crystal  space group  case  method  result
rhombohedral K3CuS2  R-3c, no. 167  at 300 K  r2SCAN+rVV10  phonon thermal conductivity along the a axis 1.7 W m-1 K-1; lattice thermal conductivity along the b axis 1.7 W m-1 K-1; phonon thermal conductivity parallel to c 2.2 W m-1 K-1
monoclinic thorium titanate (ThTi2O6)  C2/c, no. 15  at 300 K  r2SCAN  lattice thermal conductivity κL 4.2 W m-1 K-1; lattice thermal conductivity without isotope scattering 4.2 W m-1 K-1; lattice thermal conductivity κL for 100 nm grains 3.1 W m-1 K-1; thermal diffusivity of the lattice 1.6 mm²/s; volumetric heat capacity at constant volume 2.59 MJ/(m³ K); heat-capacity-weighted phonon–phonon linewidth in per cent of frequency 3.0
monoclinic La3Si2O8Cl  C2/c, no. 15  at 600 K  r2SCAN  lattice thermal conductivity κL 1.1 W m-1 K-1; lattice thermal conductivity without isotope scattering 1.1 W m-1 K-1; lattice thermal conductivity κL for 100 nm grains 1.0 W m-1 K-1; thermal diffusivity of the lattice 0.43 mm²/s; volumetric heat capacity at constant volume 2.53 MJ/(m³ K); heat-capacity-weighted phonon–phonon linewidth in per cent of frequency 7.6
trigonal Y2ScN3  P-3m1, no. 164  at 300 K  r2SCAN  lattice thermal conductivity κL 12 W m-1 K-1; lattice thermal conductivity without isotope scattering 12 W m-1 K-1; lattice thermal conductivity κL for 100 nm grains 8.5 W m-1 K-1; thermal diffusivity of the lattice 4.7 mm²/s; volumetric heat capacity at constant volume 2.49 MJ/(m³ K); heat-capacity-weighted phonon–phonon linewidth in per cent of frequency 2.1